optPBE-vdW predicts that neutral gold on the iridium site in intermetallic Sr2IrAuIn4 (Amm2) (32-atom cell, from the pure elements) (remark: doubtful: it includes the strain energy of another functional's geometry) has a formation energy E_f of -0.45 eV.

r2SCAN predicts that scandium-site cadmium in intermetallic ScTa2Al4 (I4/mmm) (1 in 4) has an a of 6.765 Å, a lattice parameter c of 5.423 Å, an average of the 4 shortest interatomic distances from the doping site of 2.859 Å and a relative change in volume per atom of 0.430 %.

PBEsol predicts that the (110) surface of Rh5Al (P4/mmm) (7.7 Å film) has a workfunction of 5.11 eV.

PBEsol gives the (110) surface of LiTiFePt (F-43m) (6.2 Å film) a net magnetization of 0.34 μB/atom.